Calculated properties

formula & symmetry & system & functional & remark & result \\
\hline
amorphous In-Ga-Zn oxide (In:Ga:Zn = 1:3:2) & - & In atom (neighbours O at 2.09, 2.09, 2.15, 2.20 and 2.24 Å; nearest metal In at 3.26 Å; 4.94 Å from the defect) at an O vacancy holding one H (charge 0; as H on metal; the missing O was bonded to 1 In and 2 Ga; nearest metals Ga at 1.8 Å, Ga at 2.0 Å, In at 2.4 Å, Zn at 3.3 Å and In at 3.6 Å) & LAK on r²SCAN geometries & a learned potential made the glass; this form is never the stable one in HSE06 & s contribution to the local spin moment in the PAW sphere 0.004 electrons; p-orbital spin population in the atom's PAW sphere 0.000 electrons; l = 2 spin population in the atom's PAW augmentation sphere 0.001 electrons \\
gas-phase reaction Ir(acac)(CO)$_2$ + HBr → IrBr(CO)$_2$ + acacH & - & Hacac: acetylacetone (enol), acac: acetylacetonate & ωB97X-D3(BJ) & - & d(Ir–Br) of the new bond in the first product 2.36 Å; BO_Mayer(Ir–Br) of the new bond in product 1 0.99; Hirshfeld stockholder charge on the first product's iridium atom 0.09 e; distance between the newly bonded H and O atoms in the second product 1.01 Å; Mayer bond order (MBO) of the newly formed H–O bond in the second product 0.86 \\
SiF$_3$(SbH$_2$) + H$_2$O$_2$ → SiF$_3$(OSbH$_2$) + H$_2$O (in water) & - & in pure water, 1 M undissociated molecules, continuum solvation only & PBE0-D3(BJ)/SMD//B3LYP-D4 & checked against only a few measurements & Δ$_r$G(25 °C) -412.7 kJ mol⁻¹ \\
SiCl2 adsorbed on Si-terminated Mo3Si(110) precovered with 14.8 Si per nm² & - & 1.35 nm² cell & optB88-vdW//rev-vdW-DF2 & the same calculation in rev-vdW-DF2 missed its lab check on clean surfaces; an adsorbed state may be short-lived; the layer has a lower arrangement that the search missed & adsorption energy E$_{ads}$ (negative = bound) -1.85 eV; E$_{ads}$ − E$_{ads}$(clean surface), positive if weaker 0.48 eV \\
RhH(CO)$_4$(ads) → RhH(CO)$_3$(ads) + CO(ads) on O-covered Rh(111), initial O coverage 7.9 atoms nm⁻² & - & 1.01 nm² of surface per periodic cell & harmonic transition-state theory on RPBE//rev-vdW-DF2 & the layer rearranges into a higher form than its reference, and a lower one may exist; the search may have missed a lower arrangement of the layer; no saddle, and the path may rise further; may be too fast, as any rise to the separated fragments isn't counted & log10 of the reactive sticking coefficient at 300 °C, neglecting site blocking by the layer -11.5 \\
ordered Mg$_{0.25}$Zn$_{0.75}$Se & P$\bar{4}$3m, no. 215 & hafnium dopant on a magnesium site, atomically ordered alloy & r²SCAN & - & net atomic charge of Hf from Bader analysis, defect charge state +2 2.07 e \\
phosphorus substituted for ruthenium at the coincidence-site-lattice (CSL) interface of RuAl(110) and Ti(0001) & - & one impurity atom per 1.26 nm², near-coincidence match of 10:18 surface cells, in-plane rotation 5.3°, misfit accommodated by straining the titanium -2.2% and -4.2% & r²SCAN & this method missed its lab check; an idealized interface, with no sites tried inside the Ti; the conductor would break within itself first & effect of solute on work of separation, per solute atom, Rice-Wang (positive = cohesion-enhancing, negative = embrittling), Ti-side fracture surface carrying the solute -2.18 eV; work of separation with solute minus that without, per area (solute on the Ti side of the fracture) -0.28 J/m2 \\
H-covered Si(001)-(2×1) with rebonded SB step edges, apart from the reacting sites & - & reaction CH3* + H* → CH4(g) (recombinative desorption) at the two atoms of the upper terrace's last dimer (Si-CH3 and Si-H), cell cross-section 4.73 nm² parallel to the surface & transition-state theory on HSE06-D3(BJ)//r²SCAN+rVV10 & r2SCAN+rVV10 missed its lab check on barriers; a bare dimer is flat rather than buckled in some state & log10 of the rate coefficient for crossing the barrier, in s⁻¹, at 400 °C -7.5; log10 of the rate coefficient for crossing the barrier, in s⁻¹, at 600 °C -2.7; log10 of the rate coefficient for crossing the barrier, in s⁻¹, at 800 °C 0.4; log10 of the rate coefficient for crossing the barrier, in s⁻¹, at 1000 °C 2.4 \\
H interstitial near the interface of pseudomorphic In$_{0.5}$Ga$_{0.5}$P with GaAs(001) & - & interface 1, 4.2 Å into the GaAs, charge-dependent bonding: 1 As + 1 Ga (q = +1), 1 Ga (q = -1) & TASK & one site in one model; a metastable level in HSE06; its depth differs with its charge; the same calculation in HSE06 missed its lab check & (0/-1) charge transition level above the VBM of GaAs 0.36 eV \\
WF$_6$ + CH$_3$C(O)OH → W(CH$_3$C(O)O)F$_5$ + HF (protonolysis, gas phase) & - & - & ωB97X-D3(BJ) (ωB97X-V for some structures) & - & ΔS‡(298 K, 1 bar) relative to separated reactants on the singlet surface -163.2 J/(mol K); zero-point vibrational energy contribution to the enthalpy of activation from separated reactants along the singlet path 1.1 kJ mol⁻¹ \\
single W adatom on Ru(0001) with 0.25 ML Au substituted into the top layer & - & - & r²SCAN+rVV10 & not checked against measurements; the program warned about an electronic state; the slab's magnetism may be an artefact; the added element's arrangement is assumed & exchange diffusion barrier with a surface atom 2.257 eV \\
adsorbate-free W(110) & - & reaction InMe3 → InMe2* + Me* (dissociative adsorption), cell cross-section 1.13 nm² parallel to the surface & r²SCAN+rVV10 & other bonds change too & ZPE correction to the reaction energy, separated reactants → product -0.02 eV \\
amorphous indium zinc oxide with an atomic In:Zn ratio of 2:1 & - & O atom (bonded to 4 In; 3.75 Å from the defect) at an O vacancy (charge +2; the missing O was bonded to 3 In; nearest metals In at 2.0 Å, In at 2.0 Å, In at 2.2 Å, In at 3.4 Å and In at 3.4 Å) & r²SCAN & not checked against measurements; a learned potential made the glass; without the cell's charged background, about 0.2 eV higher per unit of positive charge; with the core hole its sign may differ & initial-state O 1s binding energy relative to the average for oxygen in the defect-free film 0.01 eV; initial-state ΔBE(O 1s) vs. the same atom without the defect -0.23 eV \\
V_Ga near the interface of SiO$_2$ on the polar faces of GaN & - & GaN side of interface 1, 3.3 Å in, Ga-face GaN(0001) in contact with SiO$_2$, bonded to 4 N, E$_F$ at VBM of GaN, against α-Ga & HISS & one site in one model; not converged with the cell's size; a hybrid's energy for a metal is a doubtful reference; not checked against measurements & E^f (q = -2) 11.11 eV; E^f (q = -3) 13.80 eV \\
bare monoclinic ZrO2(-111) & - & ordered monolayer of the phosphonic acid C11H23O3P (R-PO(OH)2 → RPO3H* + H*, R = undec-10-enyl, H* on a surface anion) & BEEF-vdW on rev-vdW-DF2 geometries & this kind of calculation missed its lab check; at one density or more, a proton has passed between the heads, so the equation gives their average form; at one density or more, protons moved, so the layer isn't quite the equation's product & packing density with the lower energy per molecule (2.25 vs. 4.51) 2.25 molecules/nm² \\
H$_3$PO$_4$-induced splitting of SiF$_3$-OSi(OH)$_3$ (SiO$_2$ model cluster) at its Si–O bond under aqueous conditions & - & no added explicit water, 1 mol L⁻¹ etchant, associative reaction path & PBE0-D3(BJ)/SMD//B3LYP-D4 & this method missed its lab check & G(reactant complex) − G(separated reactants) at 25 °C 7.7 kJ mol⁻¹; first transition-state free energy referenced to the reactants at infinite separation (silicon–oxygen bond formation, 25 °C) 18.9 kJ mol⁻¹; ΔG for forming the first intermediate, an adduct, from the separate reactants at 25 °C 10.7 kJ mol⁻¹; Gibbs free energy of the second intermediate (adduct) relative to the separated reactants at 25 °C 47.7 kJ mol⁻¹; Gibbs free energy of TS3 (Si-O bond cleavage) relative to the separated reactants at 25 °C 57.9 kJ mol⁻¹; free energy of the product complex with respect to the isolated reactants at 25 °C 31.8 kJ mol⁻¹ \\
sinoite (disilicon dinitride oxide) & - & nitrogen antisite on the oxygen site, net spin moment: 2 μB for charge +1, 1 μB for charge 0, metastable defect configuration for charge 0 & HISS & - & mass-weighted displacement ΔQ between charge states +1 and 0 1.68 amu^½ Å; largest atomic displacement between the +1 and 0 charge states 0.26 Å \\
cubic yttrium sesquioxide & - & yttrium–oxygen divacancy, charge -3, on the Y site with 6 O at 2.28 Å, atom: Y with 5 O at 2.21 to 2.42 Å, 2.3 Å from the defect & PBEsol ΔSCF on r²SCAN geometries & such values missed their lab check, which had only other elements & Y 3d binding energy shift with respect to the corresponding site in the pristine bulk -1.40 eV; Y 3d binding energy minus its site-averaged value in the defect-free lattice -1.43 eV \\
aluminium nitride & P6$_3$mc, no. 186 & hydrogen on the nitrogen sublattice at a threading edge dislocation with b = 1/3⟨11-20⟩, Burgers vector 1/3⟨11-20⟩, line along [0001], glide plane (1-100), core structure: 4 ring, one defect per 10.0 Å of line & r²SCAN & - & shortest bond length of H at the dislocation core in the 0 charge state 1.63 Å; Löwdin Q(H), core site, charge state 0 -0.21 e; distance from the dislocation core center to the most stable site, q = 0 1.4 Å; ΔV/V (Voronoi) of its most favorable site in the clean core (q = 0) -3.2 % \\
amorphous In-Ga-Zn oxide (In:Ga:Zn = 1:2:1) & - & O atom (bonded to 1 In and 2 Ga; 3.57 Å from the defect) at an O vacancy holding one H (charge -1; as H on metal; the missing O was bonded to 1 In, 1 Ga and 1 Zn; nearest metals In at 1.6 Å, Zn at 1.9 Å, Ga at 2.1 Å, Ga at 3.1 Å and Ga at 3.3 Å) & LAK on r²SCAN geometries & such values missed their lab check; a learned potential made the glass; it may ionize in a larger cell; metals trap two of the electrons, and in HSE06 such forms are almost never as stable as charge +1; includes a lasting rearrangement of the glass & ¹⁷O NMR quadrupolar coupling parameter C_Q 4.59 MHz \\
amorphous indium gallium oxide with an atomic In:Ga ratio of 1:1 & - & In atom (bonded to 5 O; 3.57 Å from the defect) at an O vacancy holding one H (charge +1; as H on metal; the missing O was bonded to 1 In and 2 Ga; nearest metals Ga at 1.9 Å, In at 2.3 Å, Ga at 2.8 Å, In at 3.5 Å and In at 3.6 Å) & LAK on r²SCAN geometries & such values missed their lab check, which had only other elements; a learned potential made the glass & quadrupole coupling constant C_Q of ¹¹⁵In 414 MHz \\
amorphous phase of In-Ga-Zn-O with 3:2:1 cation stoichiometry & - & O atom (bonded to 1 In and 2 Ga; 3.18 Å from the defect) at an O vacancy (charge 0; the missing O was bonded to 4 In; nearest metals In at 1.7 Å, In at 2.1 Å, In at 2.1 Å, In at 2.3 Å and Ga at 3.3 Å) & HSE06 on r²SCAN geometries & such values missed their lab check; a learned potential made the glass & ¹⁷O NMR quadrupolar coupling parameter C_Q 4.49 MHz \\
beta-Ga2O3 & C2/m & Be on Ga's site next to interstitial Li, charge +1, spin 1/2, on the Ga site with 4 O at a mean 1.84 Å, about Cs symmetry, nucleus: Ga with 6 O at 1.91 to 2.08 Å, 2.08 Å from the atom with the most spin, mean of 2 alike & PBEsol on HSE06 geometries & the isotropic part lacks core polarization & ⁶⁹Ga isotropic hyperfine coupling -55.8 MHz; axial hyperfine coupling constant b of ⁶⁹Ga (with A∥ = a + 2b) 0.23 MHz \\
clean monoclinic HfO$_2$(001) & - & ordered monolayer of the phosphonic acid C6H2F5O3P (R-PO(OH)2 → RPO3H* + H*, R = pentafluorophenyl, H* on a surface anion) & r²SCAN+rVV10 on rev-vdW-DF2 geometries & not checked against measurements; the surface may rebuild to a lower form; a small difference, which magnifies errors; at one density or more, protons moved, so the layer isn't quite the equation's product; at one density or more, includes a rearrangement of the surface & ΔE$_{rxn}$ per additional molecule for a coverage change from 2.53 to 3.79 nm⁻² (exothermic if negative) -3.1 eV \\
a free-standing (001) film of 6 cation layers cut from monoclinic (P21/c) ZrO2 & - & 2×1 cell, bare, doped with 1 Y for Zr and 1 interstitial H per 54 Å² cell, dopants in the middle layers & one-shot HSE06 on r²SCAN+rVV10 orbitals and geometries & not checked against measurements & E$_{sol}$ relative to bixbyite Y$_2$O$_3$ and H$_2$O (taken up) and monoclinic ZrO$_2$ (given off) 0.183 eV per Y \\
MgZnSe2 & P-4m2 & Sb on Mg's site, an ordered alloy & r²SCAN+rVV10 with HSE06 band edges & the host's gap may be too narrow & E(2+/1+) - E$_{VBM}$ 0.59 eV; E$_{CBM}$ - E(2+/1+) 2.36 eV; E(1+/0) - E$_{VBM}$ 2.08 eV; donor ionization energy (1+/0) 0.86 eV; acceptor ionization energy (0/1−) 2.75 eV; E$_{CBM}$ - E(0/1−) 0.19 eV \\
gas-phase dissociation MnCp(CO)2(CNMe) → Mn(CO)2(CNMe) + Cp & - & CNMe: methyl isocyanide & PBE0-D3(BJ)//ωB97X-D3(BJ) & not checked against measurements; the double hybrid and the other functionals disagree & BDE(0 K) 4.21 eV \\
gallium mononitride & - & pair made of a tin dopant on a gallium site and a boron dopant on a gallium site, charge +1, C1 symmetry, local vibrational mode: the 5th highest of 7, in a phonon gap & r²SCAN & - & proportion of the vibrational mode's kinetic energy localised on the boron of the defect 0.23; modal KE fraction (N neighbour, 1.63 Å from defect B) 0.21; modal KE fraction (N neighbour, 1.65 Å from defect B) 0.20; modal KE fraction (N neighbour, 1.67 Å from defect B) 0.14; modal KE fraction (N neighbour, 1.70 Å from defect B) 0.04; polar angle θ of the displacement relative to c (defect B) 84 degrees \\
hydroxylated α-Al$_2$O$_3$ (0001) with a bridging OH density of 15.3 nm⁻² & - & reaction O-AlMeCl* + N2O → O-AlCl(OMe)* + N2 (oxidant's insertion; following O-H* + AlMe2Cl → O-AlMeCl* + CH4; the grafted Al is bonded to one O and two OH of the surface), calculated in a cell of 1.37 square nanometers & HSE06-D3(BJ)//r²SCAN+rVV10 & - & slab LUMO energy relative to vacuum after the reaction step (any gaseous product removed) -1.15 eV \\
a bilayer of GaSe-type GaInS2 (S-In-Ga-S from the bottom) on GaSe-type GaInS2 (S-Ga-In-S from the bottom) in AbbA BccB stacking & - & sites lettered from the bottom, anions in capitals & r²SCAN+rVV10 & not checked against measurements & theoretical bandgap energy 2.01 eV \\
gas-phase formation of ScHCl$_2$ and GeH$_3$Cl from ScCl$_3$ and GeH$_4$ via ligand exchange & - & - & collision-limit rate theory on ωB97M-V//ωB97X-D3(BJ) & not checked against measurements; no saddle was found, and the real rate may be far lower & log10 of an upper bound on the fraction of collisions that lead to reaction at 100 °C in the high-pressure limit -19.5; log10 of an upper bound on the fraction of collisions that lead to reaction at 200 °C in the high-pressure limit -15.0; log10 of an upper bound on the fraction of collisions that lead to reaction at 300 °C in the high-pressure limit -12.1; log10 of an upper bound on the fraction of collisions that lead to reaction at 400 °C in the high-pressure limit -10.0 \\
clean (111) surface of aluminum & - & C atom (in C2H6Al; bonded to 3 H and Al; one of 2 alike) of the adsorbed product of the step AlHMe2 → AlMe2* + H*, adsorption density 0.91 nm⁻² & RPBE ΔSCF on r²SCAN+rVV10 geometries & its lab check passed, but had no case like this; the product may have lower forms & C 1s binding energy (referenced to the Fermi level, calibrated to one measured line) 283.38 eV \\